Crystal  Symmetry  Case  expt.  Functional  Remark  Result
YHf2N3  P-3m1, #164  -  -  rev-vdW-DF2  -  near-Fermi-level density of states (DOS, window half-width ≈ 0.2 eV) 0.249 states/eV per atom
Mn3WV8  P-4m2, #115  -  -  r2SCAN  doubtful  average volume per atom 13.8 A^3/atom
Ir3Ru  Pm-3m  -  -  HSE12s  doubtful  mean magnitude of the group velocity on the Fermi surface 7.955 10⁵ m/s
Mg2ZrS2O2  Cm  -  -  M05  -  computed E_g 4.30 eV
YLu3C2F4  Cm  -  -  PET-MAD-S 1.6 (machine-learned potential)  -  B_0 64 GPa
Ga3Al3P2Sb4  P3m1  +1.5% uniaxial strain along [11-20]  -  PET-OMat-S (machine-learned potential)  -  minimum optical phonon frequency ω_min at the Γ point (imaginary modes negative) 29.89 cm-1
TaB2  Pmmn, #59  -  -  LDA  without LO-TO splitting  highest-frequency Γ mode without LO–TO splitting 729 cm-1
FeGa  Pm-3m, #221  -  -  LDA  -  B_0 219 GPa
Ga4AsP3  P-43m, #215  -  GaP0.75As0.25 (alloy, F-43m): band gap = 2.12 eV (300 K, indirect, single-crystal epitaxial film, optical measurement)  HSE06  -  computed E_g 1.96 eV
HfZrRh2As2  P-4m2, #115  -  -  r2SCAN+rVV10  -  hole effective mass (harmonic mean over directions) 0.303 m_e
Sr2ZrAlO6  Fm-3m, #225  -  -  r2SCAN  -  B_0 166 GPa
Ge7Si  Cm, #8  under +4.5% shear between [100] and [010]  -  MACE-MPA-0 (machine-learned potential)  -  minimum optical phonon frequency ω_min at the Γ point (imaginary modes negative) 68.61 cm-1
TiSi3C4  Pmm2  +0.5% biaxial strain in the (001) plane  -  MS1  -  ΔE vs. the undeformed cell 0.571 meV per atom; mean in-plane stress σ_∥ (positive = tensile) 1.730 GPa
NiAs-type NbS  P63/mmc  +2% uniaxial strain along [1-100], other dimensions held  -  mBEEF  -  near-Fermi-level density of states (DOS, window half-width ≈ 0.2 eV) 0.637 states/eV per atom; mean magnitude of the group velocity on the Fermi surface 5.515 10⁵ m/s; ΔE vs. the undeformed cell 4.142 meV per atom; uniaxial stress (tension positive) 5.067 GPa
YAlWO6  P312, #149  -  -  PET-MAD-S 1.6 (machine-learned potential)  -  average volume per atom 11.7 A^3/atom
Nb2TaTiSi2  Immm  -  -  LDA  doubtful: it includes the strain energy of another functional's geometry  mixing energy relative to NbTiSi and NbTaSi in the I4/mmm structure -11.65 meV per atom